Calculated properties

Ru occupying Co sites at the coincidence-lattice interface of B20-structured CoSi(001) against Ti-terminated TiN(111) (Γ = 1/1.15 atoms/nm², 6:15 interface supercell, twisted by 0°, TiN lattice strained 1.5% and -2.4%) was studied in DFT (r2SCAN) (remark: not checked against measurements; an idealized interface, with no sites tried inside the TiN; r2SCAN probably overstates its magnetism; the host has moments that may be an artifact; the interface was relaxed in a higher electronic state; the conductor would break within itself first), where its FS segregation energy on the TiN side of the fracture with respect to substitutional solute in bulk CoSi (negative favors segregation) equals 1.45 eV.